Zr3TaV4Ge4 (space group I4mm, tetragonal); r2SCAN; mass density 8.021 g/cc; mean nearest-neighbour (NN) spacing 2.626 Å; unit-cell edge length a 5.197 Å; lattice constant c 14.55 Å; average distance from the Ta site to its 5 nearest neighbors 2.741 Å
yttrium indium oxide (space group Pna2_1, orthorhombic); SCAN+rVV10; m_e* 0.38 m0
sodium zinc arsenate (space group I-4, tetragonal), -2% [100] uniaxial strain; r2SCAN (remark: doubtful: two programs disagree under PBEsol); minimum first-shell distance around O 1.691 Å; d_max from O to its first coordination shell 1.693 Å
PbHg4S5 (space group Imm2); PBEsol (remark: doubtful); direction-averaged optical dielectric constant 9.652; directionally averaged long-wavelength refractive index 3.107